DFT results

Cs₂CoNiCl₆ [P-3m1, #164], neutral Csᵢ defect, 30-atom cell, μ_i = μ_i(pure element)
functional: DFT (PBE)
formation enthalpy: -0.3 eV